When fourfold vacancy beside two Sc in HfO2 at Δμ(O) = −2 eV is calculated with VASP (PBEsol, Makov-Payne), the relaxation energy of the first added electron is 1.02 eV and the optical depth of the first trapped electron is 2.10 eV.